DFT (r2SCAN) gives Re₄YB₄ (P4₂/nmc) a states at the Fermi level per eV per atom of its element (Y 4d) of 0.64, a states at the Fermi level per eV per atom of its element (Re 5d) of 0.99 and a states at the Fermi level per eV per atom of its element (B 2p) of 0.15.

hybrid DFT (HSE06) gives Fr2NaAmBr6 (Fm-3m) a computed least direct gap of 2.61 eV.

DFT (r2SCAN) predicts that Sr2Au4Zn3Sn (P-4m2) has a colour CIELAB (L*) of 88, a colour CIELAB (a*) of -1, a colour CIELAB (b*) of -1 and a colour CIELAB (C*) of 1.

DFT (r2SCAN) gives ScRu5Ga4 (P4/mmm) a volume of 14 Å³ per atom.

r2SCAN+rVV10 gives PtBa₅As₂O (Cmc2₁) an energy above hull of 52 meV/atom, a cohesive energy of 4.46 eV/atom, a density of 6.01 g/cm³ and a formation energy with spin-orbit coupling of -1.523 eV/atom.

DFT (r2SCAN) gives Ga₄Pt₂RhLa (R3̄m) a states at the Fermi level per eV per atom of its element (La 5d) of 0.43, a states at the Fermi level per eV per atom of its element (La 4f) of 0.12, a states at the Fermi level per eV per atom of its element (Rh 4d) of 0.39, a states at the Fermi level per eV per atom of its element (Pt 5d) of 0.22, a states at the Fermi level per eV per atom of its element (Ga 4s) of 0.054 and a states at the Fermi level per eV per atom of its element (Ga 4p) of 0.20.

r2SCAN+rVV10 predicts that TbLaCs₂S₄ (P2/m) has a volume of 31 Å³ per atom.

DFT (r2SCAN) predicts that In₂Mg₂Ba (P4/mmm) has a volume of 30 Å³ per atom.

DFT (r2SCAN) predicts that Np₃CdK₄O₁₂ (Im3̄m) has a sizes of spin moments (with spin-orbit coupling, Np) of 0.90 μB.

r2SCAN+rVV10 predicts that AcSiBr (R3̄m) has a volume of 30 Å³ per atom.

DFT (r2SCAN) predicts that Zr₈C₂O (C2/m) has a permittivity at 633 nm (ε1) of 2.9 and a permittivity at 633 nm (ε2) of 18.

r2SCAN+U predicts that Ba2CaAg2CuF14 (C2/c) has a mean Bader charge (Ag) of 1.56 e, a mean Bader charge (Ba) of 1.77 e, a mean Bader charge (Ca) of 1.70 e, a mean Bader charge (Cu) of 1.46 e and a mean Bader charge (F) of -0.70 e.

r2SCAN+U predicts that CaMnS₂O₈ (C2/m) has a mean Bader charge (Ca) of 1.70 e, a mean Bader charge (Mn) of 1.65 e, a mean Bader charge (S) of 4.10 e and a mean Bader charge (O) of -1.44 e.

DFT (r2SCAN) gives PdGeSb (P2₁/c) a states at the Fermi level of 0.12 per eV per atom.

DFT (r2SCAN) gives Ni₂TaZr (Amm2) a colour CIELAB (L*) of 77, a colour CIELAB (a*) of 0.00, a colour CIELAB (b*) of 0.00 and a colour CIELAB (C*) of 0.00.

DFT (r2SCAN) predicts that Ca3CoIn3Sn2 (P-62m) has an electrons per atom (filled shells, Co 3d) of 7.9, a band centre from the Fermi level (filled shells, Co 3d) of -1.42 eV, an electrons per atom (filled shells, In 5s) of 1.3, a band centre from the Fermi level (filled shells, In 5s) of -5.42 eV, an electrons per atom (filled shells, In 5p) of 2.3 and a band centre from the Fermi level (filled shells, In 5p) of -2.64 eV.